Calculated properties

[a mean-field microkinetic model on RPBE//rev-vdW-DF2 (worse than guessing on published processes)] Ir grown on Ir(100) by thermal ALD from alternating exposures to (MeCp)Ir(cod) and H2O, doses: 10 Pa for 2 s then 100 Pa for 10 s, with 5 s purges, cod: 1,5-cyclooctadiene (remark: this model missed its lab check; the model has no sink for the precursor's carbon, so any that stays limits growth; no growth of Ir; that may be false, as this functional puts deposition too far uphill): net Ir atom uptake per ALD cycle at 100 °C = 0.00 atoms/nm², net Ir atom uptake per ALD cycle at 200 °C = 0.00 atoms/nm², net Ir atom uptake per ALD cycle at 300 °C = 0.00 atoms/nm², net Ir atom uptake per ALD cycle at 400 °C = 0.00 atoms/nm²